Computed values

(2×2)-O_fcc/Ir(111) at θ_O = 0.25, surface Ir atom (bonded to 9 Ir, and to Cl and Nb of the adsorbate; 1.2 Å below the adsorbate-free surface's top heavy atom) beside reacted NbCl5 (split into Cl4Nb (on Ir and O) and Cl (on Ir)), surface coverage 0.98 nm⁻² by RPBE ΔSCF on r2SCAN+rVV10 geometries (remark: its lab check passed, but had no case like this; other products may be lower) => Ir 4f7/2 binding energy (referenced to the Fermi level, calibrated to one measured line) 60.46 eV, Ir 4f7/2 relative binding energy (substrate line set to zero) -0.34 eV